Simulation summary

| Formula | Space group | System | Method | Remark | Result |
|---|---|---|---|---|---|
| SiO2 on 4H-SiC(1-100) | - | O atom (bonded to 1 C at 1.34 Å and 1 Si at 1.64 Å with an angle of 139°; bonded to the added C; 1.3 Å into the amorphous SiO2 from the interface) at interstitial C (charge -1; spin moment 1 μB; 1.2 Å into the amorphous SiO2 from the interface) in a stack | PBEsol ΔSCF on HSE06 geometries | atoms' shifts narrowly missed their lab check; one small model of the interface | initial-state part of the O 1s shift (relative to the same atom without the defect) -0.48 eV; final-state (screening) part of the O 1s shift (relative to the same atom without the defect) 0.37 eV |
| alpha-Al2O3 | R-3c | C on Al's site next to Mg on Al's site, charge +1, spin 1/2, about C1 symmetry, nucleus: Al with 6 O at 1.86 to 1.96 Å, 1.91 Å from the atom with the most spin | hybrid DFT (HSE06) | the isotropic part lacks core polarization | principal ²⁷Al hyperfine value (smallest in size) -14.0 MHz; principal ²⁷Al hyperfine value (middle in size) -17.2 MHz; principal ²⁷Al hyperfine value (largest in size) -17.4 MHz |
| the reaction Ir(hfac)(CO)2* → Ir(CO)2* + hfac* on Ir(111) precovered with 7.4 Si per nm² | - | 1.61 nm² cell, hfac: hexafluoroacetylacetonate | r²SCAN+rVV10//rev-vdW-DF2 | the same calculation in rev-vdW-DF2 missed its lab check on clean surfaces' barriers; the surface itself rearranges; only an estimate, as no saddle converged | activation barrier from the adsorbed reactant 1.37 eV |
| bare amorphous InGaZnO4 | - | band of the rock of CH3 bonded to Al (mixed with the rock of CH3 bonded to Ga; the highest in wavenumber of 4 such; one mode per cell) at the reacting site before the step AlMe2* → AlMe* + Me* (earlier: AlMe3 monomer dissociates at its bond to Me), 1.2 nm² cell | r²SCAN+rVV10 | one small patch, and a learned potential made the glass | share of the named motion in the band 49 % |
| (001) facet of SnF₄ | - | reaction SnI4* → Sn vacancy + SnI4(g) at a top Sn atom (originally bonded to 6 F), 1.65 nm² cell | RPBE//r²SCAN+rVV10 | not checked against measurements; a state may be metastable | desorption energy of the etch product -0.42 eV |
| HfC | Fm-3m | Ir migration by the vacancy mechanism, on Hf's site, paired with a vacancy of Hf | RPBE on r²SCAN geometries | not checked against measurements | solute-vacancy binding energy (positive if they attract) 1.31 eV |
| first transition state in the aqueous cleavage of the Si-O bond of Si(OH)3-OSi(NH2)3 (a cluster model of silicon oxynitride) by H3PO4 | - | 3 further explicit waters, etchant at 1 mol/L, associative path; at this point: Si-O forms | ωB97M-V/SMD//B3LYP-D4 | - | Si-O Wiberg bond order (bond to the leaving group) 0.68; intrinsic atomic orbital charge on the central Si 1.90 e; intrinsic atomic orbital charge on the leaving O -1.00 e; Si-O Wiberg bond order (forming bond) 0.23 |
| amorphous In-Ga-Zn-O (In:Ga:Zn = 1:2:1) | - | O atom (bonded to 1 In, 2 Ga and 1 Zn; 3.19 Å from the defect) at an O vacancy with one H 3.9 Å away (charge -1; as H on metal; the missing O was bonded to 1 In, 2 Ga and 1 Zn; the metals nearest to the vacant site are Ga at 1.8 Å, In at 2.0 Å, In at 2.2 Å, Zn at 2.5 Å and In at 3.2 Å) | DFT (r2SCAN) | not checked against measurements; a learned potential made the glass; the structure isn't a minimum in HSE06; metals trap two of the electrons, and in HSE06 such forms are almost never as stable as charge +1; without the cell's charged background, about 0.2 eV higher per unit of positive charge; with the core hole its sign may differ | initial-state O 1s binding-energy shift (relative to its element's mean in the defect-free film) 0.26 eV; initial-state O 1s binding-energy shift (relative to the same atom without the defect) 0.04 eV |
| first transition state in the aqueous cleavage of the Ge-O bond of Ge(OH)F2-OSiH3 (a cluster model of SiGe's oxide) by HF with H3O⁺ | - | 3 further explicit waters, etchant at 1 mol/L, its parts already together, associative path; at this point: Ge-F forms and H transfer | B3LYP-D4/C-PCM | - | Ge-O distance (bond to the leaving group) 1.728 Å; magnitude of the imaginary frequency 64 cm-1; Ge-F distance (forming bond) 2.682 Å; angle between the forming bond and the bond to the leaving group 77 degrees |
| Y₂Si₂O₇ with an amorphous structure | - | reaction Si-O + NH3 → Si-NH2 + H-O of one molecule with one Si-O bond, at one 1.61 Å bond picked for a low transition state, with the attacked Si bonded to 4 O, and the leaving O to 1 Si and 2 Y at angles of 88° and 141° to the bond | PBE0-D3(BJ) on r²SCAN+rVV10 geometries | barely checked against measurements; a learned potential made the glass; other bonds change too; probably about 0.2 eV too low, to judge by coupled cluster on molecules; the search is unsure in glasses with a metal; the highest of 2 saddles; the attacked bond doesn't fully break | transition-state energy (relative to the free gas and the empty glass) 0.35 eV |
| InAlP₂ | P4̄m2, no. 115 | interstitial Au atom | DFT (r2SCAN) | this charge state isn't settled | Bader charge of the Au atom (defect charge +1) -0.45 e; Bader charge of the Au atom (defect charge -1) -0.35 e |
| reaction HI* → H* + I* on Rh(111) precovered with 2.5 Me-amd per nm² | - | 1.57 nm² cell, Me-amd: N,N'-dimethylacetamidinate | harmonic transition-state theory on RPBE//rev-vdW-DF2 | the saddle is mainly another motion than the bond's breaking | log10 of the backward rate constant in s⁻¹ (300 °C, per site at unit coverages) -5.0 |
| bulk PdCl2 | Pnnm | etch reaction PdCl2(s) + NMe3(g) → PdCl2(NMe3)(g) | rev-vdW-DF2//r²SCAN+rVV10 | only r2SCAN+rVV10 has a lab check's verdict | overall reaction energy per atom removed 0.97 eV |
| cubic In₂O₃ | - | O interstitial neighboring In-site Sn, charge 0, spin 1/2, on the In site with 6 O at a mean 2.19 Å, about C1 symmetry, nucleus: Sn with 7 O at 2.04 to 2.22 Å, part of the defect, 2.04 Å from the atom with the most spin | r²SCAN on HSE06 geometries | this charge is never the stable one | net spin on the atom (in its Voronoi cell) -0.008 electrons |
| Co–CH₃N(CH₃)CH₂CHN(CH₃)CH₃ bond cleavage in Co(CH₃N(CH₃)CH₂CHN(CH₃)CH₃)Cl₂*, yielding CoCl₂* and CH₃N(CH₃)CH₂CHN(CH₃)CH₃*, on Co(0001) | - | - | harmonic transition-state theory on r²SCAN+rVV10//rev-vdW-DF2 | the same calculation in rev-vdW-DF2 missed its lab check on barriers; its magnetic state may differ from rev-vdW-DF2's | log10 of the forward rate constant in s⁻¹ (200 °C) 9.7; log10 of the forward rate constant in s⁻¹ (300 °C) 10.2; log10 of the forward rate constant in s⁻¹ (400 °C) 10.6 |
| amorphous In-Ga-Zn oxide (In:Ga:Zn = 1:1:2) | - | Ga atom (with a share of the trapped electrons; neighbours O at 1.88, 1.89 and 1.90 Å; nearest metal In at 2.67 Å; 1.61 Å from the defect) at an O vacancy (charge 0; the missing O was bonded to 1 In, 1 Ga and 2 Zn; nearest metals Ga at 1.6 Å, In at 1.6 Å, Zn at 2.7 Å, Zn at 2.9 Å and Ga at 3.1 Å) | DFT (r2SCAN) | not checked against measurements; a learned potential made the glass; with the core hole its sign may differ | initial-state Ga 1s binding-energy shift (relative to its element's mean in the defect-free film) 0.12 eV; initial-state Ga 1s binding-energy shift (relative to the same atom without the defect) 0.11 eV |
| amorphous In-Ga-Zn-O (In:Ga:Zn = 1:1:4) | - | O atom (bonded to 1 In, 1 Ga and 1 Zn; to 1 In, 2 Ga and 1 Zn without the defect; 2.76 Å from the defect) at an O vacancy (charge +2; the missing O was bonded to 1 In and 2 Zn; nearest metals Zn at 1.9 Å, Zn at 2.2 Å, Zn at 2.6 Å, In at 3.0 Å and In at 3.4 Å) | HSE06 on r²SCAN geometries | such values missed their lab check; a learned potential made the glass | quadrupole coupling C_Q of ¹⁷O 4.98 MHz |
| short-circuited oxide capacitor of tetragonal PbTiO₃ (001) (P4mm) on SrRuO₃(001) and under SrVO₃(001), both electrodes with SrO termination | - | 17 cation planes thick, ending in TiO2, cubic perovskite SrRuO3 and cubic perovskite SrVO3 strained to fit the film, abrupt single-domain model, polarized away from the top interface, reached by spontaneous reversal from the opposite polarity | HSE06 band edges on the r²SCAN+rVV10 line-up | this method missed its lab check; carriers spilled into the film in r2SCAN+rVV10, so barriers and fields reflect a pinned band edge, not the interface | electron barrier (interface that the polarization points away from) 1.48 eV; electron barrier (interface that the polarization points toward) 0.22 eV; hole barrier (interface that the polarization points away from) 1.37 eV; hole barrier (interface that the polarization points toward) 2.64 eV |
| TaAs | I4₁md, no. 109 | suspended (001)-oriented film, 2.34 nm in thickness,, 16 atomic layers, unlike faces with the top one Ta-terminated | PBEsol on rescaled r²SCAN geometries | a lower magnetic state may have been missed; the relaxation wasn't fully converged | largest atomic magnetic moment 0.50 μB; lowest atomic magnetic moment (negative if opposed to the largest) 0.00 μB; net sum of the atomic magnetic moments (per 16-atom cell) 0.52 μB |
| Ru | P6₃/mmc, no. 194 | interstitial Ar diffusion | PBEsol on rescaled r²SCAN geometries | not checked against measurements; the small cell strains the interstitial, raising its energy; the small cell strains the saddle, raising its energy | migration barrier for diffusion in three dimensions (without zero-point energy) 1.10 eV; migration barrier for diffusion in three dimensions (with zero-point energy from r2SCAN) 1.08 eV |
| α-quartz SiO₂ | - | Si-site P neighboring Si-site P, net spin 0 μB at charge +2 and 1 μB at charge +1 | DD-r²SCAN | one charge is never the lowest (negative U); the pair isn't bound at some charges; one vibration describes it poorly; such values missed their lab check | Huang Rhys factor (charge +2, from the geometry of charge +1) 100; effective phonon energy (charge +2, along the +2/+1 configuration coordinate) 38 meV; effective phonon energy (charge +1, along the +2/+1 configuration coordinate) 36 meV; emission width at 0 K (hole capture at charge +1) 0.81 eV |
| cleavage of the Ge-N bond by aqueous F⁻ in the GeF₃-NH₂ cluster model of an oxidized Ge nitride surface | - | 3 further explicit waters, etchant at 1 mol/L, associative path | PBE0-D3(BJ)/SMD//B3LYP-D4 | this method missed its lab check; no saddle was found, so a constrained structure stands in for it | Gibbs energy of the first transition state relative to the separated reactants (Ge-O forms, 25 °C) 28.6 kJ/mol |
| 3R-MoS₂ | - | Mo-site Ni | DD-RSH-CAM | this method missed its lab check | lowest stable charge -2 e |
| unpassivated InAs(110) surface | - | etch step (*As)2(*AsF)InF → the surface without it + InF(g) (InF leaving; once the site has reacted with 1 F2), 1.57 nm² cell | r²SCAN+rVV10 | not checked against measurements; a higher saddle may lie on the way; a spin crossing wasn't calculated; it's only for a move to another site; the saddle may be that of another motion | overall barrier (largest rise from any state to a later one, desorption included) 2.42 eV |
| CH₂–H bond-breaking step CH₃* → CH₂* + H* on Al-terminated D023-ZrAl₃(110) | - | - | RPBE//rev-vdW-DF2 | - | activation barrier from the adsorbed reactant 1.44 eV |
| Al/Ru-terminated RuAl(110) with adsorbed cyclo-CH₂CH₂CH₂CH₂CH₂CH | - | - | r²SCAN+rVV10//rev-vdW-DF2 | the same calculation in rev-vdW-DF2 missed its lab check; the slab's lower magnetic state isn't used | formation energy (against CH4(g) and H2(g)) 4.20 eV |
| ferroelectric orthorhombic HfO₂ | - | Hf-site Ta neighboring O-site N, charge +1, spin 1/2, on the O site with 3 Hf at a mean 2.10 Å, about C1 symmetry, nucleus: O with 3 Hf at 2.03 to 2.16 Å, 2.68 Å from the atom with the most spin | PBEsol on HSE06 geometries | the electron may be partly the host's own | isotropic ¹⁷O hyperfine coupling a -9.37 MHz; axial ¹⁷O hyperfine coupling b (A∥ = a + 2b) -8.26 MHz; quadrupole coupling eQVzz/h of ¹⁷O 1.65 MHz; net spin on the atom (in its Voronoi cell) 0.051 electrons |
| MgO | Fm3̄m, no. 225 | interstitial H atom neighboring O-site N, charge +1, spin 1/2, about Cs symmetry, nucleus: O with 6 Mg at 2.05 to 2.12 Å, 2.99 Å from the atom with the most spin, mean of 2 alike | r²SCAN on HSE06 geometries | - | quadrupole coupling eQVzz/h of ¹⁷O -0.24 MHz; net spin on the atom (in its Voronoi cell) 0.013 electrons |
| clean NiSi(010) (Pnma setting, b the shortest axis) | - | surface Ni atom (bonded to 4 Si, and to 2 C of the adsorbate; 0.1 Å above the adsorbate-free surface's top heavy atom) beside intact adsorbed CoCp2, coverage 0.89 per nm² | RPBE ΔSCF on r²SCAN+rVV10 geometries | its lab check passed, but had no case like this; the thin slab distorts; the surface is metastable, as it has a lower form; partly dissociated, with a bond stretched by over 18%; a bond of the surface opens | core-level Ni 2p3/2 binding-energy shift (relative to the substrate's own line) -0.74 eV |
| near-interfacial As vacancy in the Al₂O₃/GaAs(001) heterostructure (Ga-terminated substrate) | - | 1.7 Å into the GaAs from interface 1, the upper cation-terminated (001) face of GaAs against Al2O3 | hybrid DFT (HSE06) | one site in one model; one charge is only metastable; the defect moves or rebonds away from this site; includes a wider rearrangement of the stack; this method missed its lab check | transition level above valence band of GaAs (-1/-2) 2.08 eV; transition level above valence band of GaAs (-1/-3) 1.34 eV |
| O interstitial in amorphous In-Zn-O (In:Zn = 2:1) | - | charge -2, as an oxide ion, with O bonded to Zn at 1.97 Å, In at 2.14 Å, In at 2.25 Å, In at 2.26 Å | DFT (r2SCAN) | a learned potential made the glass | highest harmonic wavenumber of the defect's atoms, with the host held 568 cm-1; Bader charge of that O -1.31 e |
| the gas-phase ligand exchange SiH2(OCH3)2 + BH3 → SiH3OCH3 + BH2OCH3 | - | - | transition-state theory with Eckart tunneling on PBE0-D3(BJ)//ωB97X-D3(BJ) | not checked against measurements; overstated, as the saddle lies below the reactants | log10 of the rate constant in cm³ molecule⁻¹ s⁻¹ (100 °C, high-pressure limit) -10.6; log10 of the rate constant in cm³ molecule⁻¹ s⁻¹ (200 °C, high-pressure limit) -11.3; log10 of the rate constant in cm³ molecule⁻¹ s⁻¹ (300 °C, high-pressure limit) -11.7; log10 of the rate constant in cm³ molecule⁻¹ s⁻¹ (400 °C, high-pressure limit) -12.0 |